Simulation summary

When the reaction of adsorbed Si₃H₈ with adsorbed chlorine to form adsorbed SiH₃SiH₂SiH₂ and adsorbed HCl on Ni/Si-terminated NiSi(111) carrying 6.9 preadsorbed Cl atoms per nm² (1.16 nm² cell) is calculated with rev-vdW-DF2 (remark: this method missed its lab check on clean surfaces' barriers; the surface itself rearranges), the reverse activation barrier from the separately adsorbed products is 0.90 eV.
When the reaction Ru(Me-amd)2(CO)2* → Ru(CH3NC(CH3)NCH2)(Me-amd)(CO)2* + H* on Ru(0001) precovered with 12.6 Si per nm² (1.59 nm² cell, Me-amd: N,N'-dimethylacetamidinate) is calculated with RPBE//rev-vdW-DF2 (remark: the surface itself rearranges; the layer rearranges into a higher form than its reference, and a lower one may exist; an adsorbed state may be short-lived; the layer has a lower arrangement that the search missed; the search may have missed a lower arrangement of the layer), the reverse activation barrier from the separately adsorbed products is 0.88 eV.
When SiHI₂* dissociation to SiI₂* + H* over Si-precovered, Si-terminated Mo₃Si(110) (11.8 adatoms/nm²) (1.35 nm² cell) is calculated with r2SCAN+rVV10//rev-vdW-DF2 (remark: the same calculation in rev-vdW-DF2 missed its lab check on clean surfaces' barriers; the surface itself rearranges; an adsorbed state may be short-lived), the reverse activation barrier from the separately adsorbed products is 1.10 eV.
We ran RPBE//rev-vdW-DF2 on N₂H₄(a) → NH₂NH(a) + H(a) on the Mo(321) surface with a preadsorbed fluorine density of 10.8 atoms/nm² (1.11 nm² cell) and found that its reverse activation barrier from the separately adsorbed products is 1.08 eV and its ΔEa,app (covered − clean), with gas-phase reference states is 0.93 eV.
When the reaction SiH4* → SiH3* + H* on Si-terminated tetragonal WSi2(112) precovered with 14.5 O per nm² (1.24 nm² cell) is calculated with r2SCAN+rVV10//rev-vdW-DF2 (remark: the same calculation in rev-vdW-DF2 missed its lab check on clean surfaces' barriers; the surface itself rearranges; the layer rearranges into a lower form than its reference; the layer has a lower arrangement that the search missed; the barrier may be too high, as the path starts above the reactants' lowest state; the layer rearranges into a higher form than its reference, and a lower one may exist; may include a further rebuilding of the surface), the reverse activation barrier from the separately adsorbed products is 2.56 eV.
We ran rev-vdW-DF2 on the reaction SiH3CH3* → CH3* + SiH3* on Ni-terminated δ-Ni2Si(100) (axes b < a < c) precovered with 2.9 PF3 per nm² (1.05 nm² cell) (remark: this method missed its lab check on clean surfaces' barriers; the layer rearranges into a higher form than its reference, and a lower one may exist; the barrier may be too high, as the path starts above the reactants' lowest state) and found that its reverse activation barrier from the separately adsorbed products is 1.30 eV.
We ran r2SCAN+rVV10//rev-vdW-DF2 on the surface reaction SiH₄* → SiH₃* + H* over Ir(111) in the presence of 1.9 adsorbed acac groups per nm² (1.61 nm² cell, acac: acetylacetonate) (remark: the same calculation in rev-vdW-DF2 missed its lab check on clean surfaces' barriers; a bond is so stretched that an adsorbate may be little more than its pieces; the path may rise further; only an estimate, as no saddle converged) and found that its reverse activation barrier from the separately adsorbed products is 2.89 eV.
We ran rev-vdW-DF2 on the reaction SiH2Cl2* → SiH2Cl* + Cl* on Si-terminated NbSi2(10-12) precovered with 7.8 CH3O per nm² (1.53 nm² cell) (remark: this method missed its lab check on clean surfaces' barriers; the surface itself rearranges; the layer rearranges into a higher form than its reference, and a lower one may exist; only an estimate, as no saddle converged; further bonds break past the saddle) and found that its reverse activation barrier from the separately adsorbed products is 1.17 eV and its Ea,app (from the gas-phase reactant) is 1.23 eV.
We ran RPBE//rev-vdW-DF2 on dissociation of adsorbed HI into adsorbed H and I on Si-terminated NiSi₂(111) precovered with 6.9 I per nm² (1.15 nm² cell) and found that its reverse activation barrier from the separately adsorbed products is 1.23 eV.